First-principles data

a free-standing (100) film of 6 cation layers cut from rutile (P42/mnm) TiO2, 2×2 cell, with 1 H2O taken up on each face per 54 Å² cell by r2SCAN+rVV10 (remark: not checked against measurements) → surface stress f_xx (x along the 5.90 Å cell edge, tensile > 0) 1.38 N/m, surface stress f_⊥ (perpendicular to the 5.90 Å cell edge, positive for tension) -1.02 N/m, abs. shear surface stress (along the 5.90 Å cell axis) 0.00 N/m